When TlSnS3 (space group P-1) is calculated with DFT (r2SCAN), the total magnetic moment per atom is 0.0 μB per atom. When the (0001) surface of Zr5C4 (space group R-3m) is calculated with DFT (r2SCAN), the r²SCAN adsorption energy of H is -1.25 eV. We ran DFT-PBEsol on tetragonal Sc5SiSe4 (space group I4/m) and found that its total magnetic moment per atom is 0.0 μB per atom. We ran DFT (r2SCAN) on the (0001) surface of Zr5Pb3 (space group P63/mcm) and found that its adsorption energy of intact H2 (r²SCAN) is -0.29 eV. When the (221) surface of Fe3Ir5 (space group Cmmm) is calculated with DFT (r2SCAN) (remark: on (221), next to Ir), the E_ads(dissociated H2, adjacent fragments, r2SCAN) is -1.26 eV. We ran DFT (r2SCAN) on Rh3Ge4 (space group Pnma) and found that its bulk modulus K is 162 GPa. We ran hybrid DFT (HSE06) on triclinic Sr2La8ZrSi5O26 (space group P1) and found that its calculated minimum direct band gap is 5.90 eV and its calculated band gap in the presence of spin-orbit coupling is 5.90 eV. We ran DFT (r2SCAN) on hexagonal LaPt4Zn6 (space group P-6m2) and found that its density is 11.69 g cm⁻³, its energy above the convex hull of competing phases is 23 meV per atom, its cohesive energy of the solid is 3.89 eV per atom and its DOS at the Fermi level is 0.27 per eV per atom. We ran DFT (r2SCAN) on orthorhombic Ni13Ir3 (space group Amm2) and found that its shear modulus is 109 GPa and its E is 282 GPa. We ran r²SCAN+rVV10 on orthorhombic Cs2Ag2SnTe4 (space group C222) and found that its cell volume per atom is 37 Å^3/atom. When TiNi2B4 (space group Immm) is calculated with DFT (r2SCAN), the shear modulus is 170 GPa and the E is 420 GPa. We ran DFT-PBEsol on orthorhombic Ca4GaSn3 (space group Pmm2) and found that its E_f is -0.7 eV per atom.